| compound | case | theory | remark | electronic adsorption energy ΔE_ads, exothermic negative [eV] |
|---|---|---|---|---|
| HNMe2 adsorbed on α-cristobalite SiO2(101) with 4.9 single silanols per nm² | coverage 0.61 per nm², intact | rev-vdW-DF2//r2SCAN+rVV10 | the same calculation in r2SCAN+rVV10 missed its lab check | -0.86 |
| SiF2 on Si(111) whose top Si atoms each carry one H | coverage 0.87 per nm², intact | r2SCAN+rVV10 | not checked against measurements | -0.29 |
| CoCp(CO)2 adsorbed on bare α-Al2O3(0001) | coverage 0.73 per nm², intact | rev-vdW-DF2//r2SCAN+rVV10 | not checked against measurements | -1.38 |
| pyridine adsorbed on fluorinated monoclinic HfO2(-111), with 18.3 F per nm² | coverage 0.76 per nm², intact | RPA@PBEsol//r2SCAN+rVV10 | not checked against measurements; the surface is metastable, as it has a lower form; a bond of the surface opens | -1.39 |